Computed values

Within PBEsol on r2SCAN geometries, the intrinsic-type stacking fault on the (111) plane of BP in F4̄3m is found to have a potential energy offset for electrons across the fault, cation-face side minus anion-face side of -0.100 eV.
the gas-phase ion-pair formation e⁻ + SnH3(iPr) → SnH2(iPr)⁺ + H⁻ + e⁻ was studied in B2GP-PLYP-D3(BJ)//ωB97X-D3(BJ) (remark: not checked against measurements), where its thermochemical threshold at 0 K equals 9.50 eV.
Ti(C5Me5)(OMe)3 adsorbed on hydroxylated α-Al2O3(0001), with 15.3 bridging OH per nm² (coverage 0.73 per nm², intact) was studied in r2SCAN+rVV10, where its adsorption-induced deformation energy of the surface equals 0.05 eV, its adsorbate deformation energy equals 0.07 eV, its interaction term of the adsorption energy, with adsorbate and surface in their deformed geometries equals -1.23 eV and its ΔEc,nl on adsorption (nonlocal dispersion term) equals -0.67 eV.
Within PBE0-D3(BJ)/SMD//B3LYP-D4 with 12 explicit outer waters, the aqueous equilibrium [In(H2O)6]³⁺ + CH3S⁻ ⇌ [In(CH3S)(H2O)5]²⁺ + H2O (ligand, in any protonation state: methanethiolate) (remark: the same calculation in ωB97M-V/SMD missed its lab check; the method's mean absolute error on like measurements is 2.2 log units; a structure keeps a stray imaginary mode) is found to have a log K for binding at 25 °C of 11.7.
Within PBE0-D3(BJ)//ωB97X-D3(BJ), the gas-phase dissociation Cu(NH2)2 → Cu(NH2) + NH2 (remark: not checked against measurements; the double hybrid and the other functionals disagree) is found to have a 0 K bond dissociation energy of 2.80 eV.
LaPd₅ in P6/mmm (at the r2SCAN equilibrium geometry) was studied in PBEsol + Boltzmann transport with a constant relaxation time (remark: the same calculation in r2SCAN missed its lab check on Hall coefficients for a constant mean free path), where its ordinary Hall coefficient R0 at 295 K in a weak field parallel to a (negative for electron-like carriers) equals 1.22 ×10⁻¹⁰ m³/C, its 295 K low-field ordinary Hall coefficient (B along c, electrons negative, holes positive) equals 0.931 ×10⁻¹⁰ m³/C and its orientation-averaged normal Hall coefficient at 295 K (low field, negative for n-type conduction) equals 1.12 ×10⁻¹⁰ m³/C.
the gas-phase reaction SiH(NMe2)3 + H2O → SiH(NMe2)2(OH) + HNMe2 was studied in r2SCAN-D4//PBE0-D3(BJ) (remark: not checked against measurements), where its reaction enthalpy at 298 K equals -44.6 kJ mol⁻¹.
An O atom (bonded to 2 In and 2 Zn; 3.41 Å from the defect) at interstitial H (charge -1; as H on metal; nearest metals In at 1.8 Å, In at 2.3 Å, Zn at 2.4 Å, Zn at 3.0 Å and Zn at 3.1 Å) in amorphous InGaZnO_x (In/Ga/Zn molar ratio 2/1/1) was studied in r2SCAN meta-GGA (remark: not checked against measurements; a learned potential made the glass; usually not the lowest form at this charge; without the cell's charged background, about 0.2 eV higher per unit of positive charge; with the core hole its sign may differ), where its initial-state O 1s core-level binding energy shift relative to the O average in the defect-free film equals 0.15 eV and its O 1s binding energy shift without final-state effects, relative to the same atom in the absence of the defect equals -0.03 eV.